{"formula": "rhombohedral Mg2Cd3SeTe4", "sg": "R3m", "case": "+1.6% isotropic strain within the (10-10) plane", "xc": "DFT-PBEsol", "volume [Å³/atom]": 33}
{"formula": "orthorhombic Li2H6SO3", "sg": "Amm2", "xc": "rVV10", "volume [Å³/atom]": 9}
{"formula": "tetragonal In5Ga2Sb7", "sg": "I-4m2", "xc": "PET-OMAD-S (machine-learned potential)", "volume [Å³/atom]": 33}
{"formula": "orthorhombic NiO2F", "sg": "C222_1", "xc": "DFT-PBEsol", "volume [Å³/atom]": 9}
{"formula": "RuIrGa2", "sg": "P4/mmm", "xc": "AM05", "volume [Å³/atom]": 13}
{"formula": "Ta3P5", "sg": "Cmcm", "case": "+1.5% biaxial strain in the (010) plane", "xc": "DFT-HSE06", "volume [Å³/atom]": 19}
{"formula": "orthorhombic PtRhCuAl3", "sg": "Pmm2", "xc": "DFT-r2SCAN", "volume [Å³/atom]": 16}
{"formula": "rhombohedral Cu3AsSe3S", "sg": "R3m", "case": "pressurized to 4 GPa", "xc": "HSE12s", "volume [Å³/atom]": 20}
{"formula": "rhombohedral YSbO3", "sg": "R3m", "case": "pressurized to 1.5 GPa", "xc": "SG4", "volume [Å³/atom]": 17}
{"formula": "TiRhAg2", "sg": "I4/mmm", "case": "at 1.5 GPa", "xc": "DFT (LDA)", "volume [Å³/atom]": 15}
{"formula": "CdHg2TeSSe", "sg": "P21", "xc": "PET-OMAD-S (machine-learned potential)", "volume [Å³/atom]": 29}
{"formula": "Mg3Cd3Se5Te", "sg": "P3m1", "case": "-1.6% uniaxial strain along [0001]", "xc": "DFT-HSE06", "volume [Å³/atom]": 28}